H3 K1 O8 Se2 [P21/c], v_H, 4e (0.23, 0.57, 0.5) | HSE06 | (−/+) defect level above the top of the valence band 1.78 eV | (−/+) defect level below the bottom of the conduction band 4.04 eV
Ag1 Au1 Cl4 [C2/c], Ag_i | r2SCAN+rVV10 with HSE06 band edges (remark: further charges may be stable) | N_unpaired (q = +1) 0.00 | N_unpaired (q = 0) 1